First-principles data

AlIrO₄ (I4₁md, #109), 2.5 GPa | DFT-PBEsol | R at 589 nm 24.77 % | 589 nm refractive index 2.264 | optical constant k at λ = 589 nm 1.176 | 193 nm refractive index 2.450 | optical constant k at λ = 193 nm 0.968
VHf₃Se₇Te (P3m1, #156) | MACE-MPA-0 (machine-learned potential) (remark: doubtful: it includes the strain energy of another functional's geometry) | E_f -1.13 eV per atom
C4H9PO4S (Pc), +3% uniaxial strain along [001], other dimensions held | r2SCAN0 | calculated smallest direct gap 6.471 eV
L21 AlCo₂Mn | PBEsol+SOC | magnetic moment 1.01 μB per atom; vs expt.: saturation moment per atom 1.01 μB (L2_1 Heusler)